Simulation summary

According to DFT-r2SCAN, RuWO5 (space group I4mm) has a theoretical band gap of 0.00 eV.

According to DFT-r2SCAN, V₂Sn (space group I4/mmm) (at p = 9 GPa) has a lattice constant a of 3.201 Å, a lattice constant c of 8.723 Å, a density of 8.197 g/cm³, a mean distance to the nearest neighbour of 2.605 Å, a shortest distance from V to its first shell of neighbours of 2.533 Å and a longest distance from V to its first shell of neighbours of 2.779 Å.

According to DFT (LDA), TlSe₃Cl (space group R3m) has a volume of 28.2 Å³ per atom.

According to DFT-PBEsol, CuAg₇Ge (space group Imm2) has a density of states within about 0.4 eV of the Fermi level of 0.278 states/eV per atom, a shear modulus (Hill average) of 28.64 GPa, a Young's modulus (Hill average) of 79.47 GPa, a highest zone-centre vibration of the computed cell of 165.7 cm⁻¹, an energy of mixing from Cu8Ge and Ag8Ge in the I4/mmm structure of 37.63 meV/atom and a Poisson's ratio (Hill average) of 0.388.

According to vdW-DF3-opt1, CsClF₆ (space group R-3) has a lowest optical phonon at the zone centre (negative if imaginary) of 77.81 cm⁻¹.

At the DFT-PBEsol level, NaIrSe₂ (space group R-3m) shows a bulk modulus of 60 GPa.

According to DFT-r2SCAN, AgInCl₄ (space group I-4) (at p = 6 GPa) has a lowest optical phonon at the zone centre (negative if imaginary) of 36.21 cm⁻¹, a mean electronic relative permittivity of 3.655 and a long-wavelength refractive index (mean over directions) of 1.912.

At the SCAN level, AlB2-type hafnium diboride shows a density of states within about 0.4 eV of the Fermi level of 0.095 states/eV per atom.